Computed values

Calculations on SrCaCo2Si2 in Pmma, #51 with DFT-r2SCAN yield a shear modulus of elasticity of 34 GPa and a modulus of elasticity in tension of 79 GPa.
Calculations on TiB3O6 in C2/c, #15 with DFT-r2SCAN yield a shear modulus of elasticity of 61 GPa and a modulus of elasticity in tension of 158 GPa.
Calculations on LiCaP in Pnma, #62 with DFT-r2SCAN yield a shear modulus of elasticity of 40 GPa and a modulus of elasticity in tension of 95 GPa.
Calculations on CuVMoO5(TeO3) in P2_1/c, #14 with DFT-r2SCAN yield a shear modulus of elasticity of 14 GPa and a modulus of elasticity in tension of 36 GPa.